First-principles data

NaLuS2 (R-3m), gap: HSE06, wavelength: 589, thickness: 500; r2SCAN with independent particles and HSE06's gap; IPA optical dielectric constant: 4.92
Re2Ni3Ir4 (P4/mmm); r²SCAN; average volume per atom: 13.2 A^3/atom
Bi2AlS2Br5 (P-1); r2SCAN+D4; formation enthalpy: -0.87 eV per atom
Li3RuO4 (I-43m); a study of an altermagnet's splitting in HSE06 (with r2SCAN's k-mesh correction) (remark: from a coarse k-mesh); mean altermagnetic spin-splitting energy calculated with the HSE06 hybrid functional: 0.047 eV